Simulation summary

BaNi2Si (space group P63/mmc) by SevenNet-l3i5 (machine-learned potential) -> energy of formation -0.5 eV/atom
La2MoO6 (space group I41/acd) by HSE (remark: doubtful: it includes the strain energy of another functional's geometry) -> energy of formation -3.0 eV/atom